Simulation summary

Calculations on a neutral zinc-site vacancy (V_Zn) (site 1 of 4) in intermetallic Mg3ScZn8 (space group P3m1) (simulation box of 36 atoms) with HSE yield a DOS within ~0.4 eV of EF of 0.281 states/eV per atom.
Calculations on TiV3Mo8 (space group P-4m2) with DFT-LDA yield a DOS within ~0.4 eV of EF of 1.236 states/eV per atom, a spin polarization near the Fermi level of 5.79 % and a maximum local spin moment of 0.383 Bohr magnetons.
With GGA-PBEsol, we obtain for a neutral Pb-on-Sc antisite in ScPd2Pb (space group Fm-3m) (32-atom cell) a DOS within ~0.4 eV of EF of 0.475 states/eV per atom.
With GGA-PBEsol, we obtain for Ta2WAlC2 (space group P3m1) a DOS within ~0.4 eV of EF of 0.403 states/eV per atom.
Calculations on Ba2Ir3O9 (space group I23) with r2SCAN+rVV10 yield a DOS within ~0.4 eV of EF of 0.515 states/eV per atom.
Calculations on a neutral selenium-site vacancy (V_Se) (site 2 of 2) in iron cobalt nickel selenide FeCo2NiSe6 (space group R3) (simulation box of 30 atoms) with HSE yield a DOS within ~0.4 eV of EF of 0.204 states/eV per atom, a spin polarization near the Fermi level of 75.34 %, a net μ_spin per cell of 12.02 Bohr magnetons and a maximum local spin moment of 3.084 Bohr magnetons.
Calculations on a gallium atom occupying a titanium lattice site (Ga_Ti) in AlB2-type TiB2 (1/8 substitution) with r2SCAN+SOC yield a DOS within ~0.4 eV of EF of 0.137 states/eV per atom.
Calculations on a neutral indium-site vacancy (V_In) (site 2 of 4) in As2 Ga3 In4 Sb5 (space group P1) (simulation box of 28 atoms) with HSE yield a DOS within ~0.4 eV of EF of 0.380 states/eV per atom.